| formula | system | method | pair binding energy for (Si_Ga-H_i)²⁺ from Si_Ga⁺ + H_i⁺ (energy cost of separating the pair) [eV] | pair binding energy for (Si_Ga-H_i)⁰ from Si_Ga⁺ + H_i⁻ (energy cost of separating the pair) [eV] |
|---|---|---|---|---|
| GaAs | Si–H defect pair (Si_Ga–H_i) | DFT-HSE06 | -0.28 | 1.05 |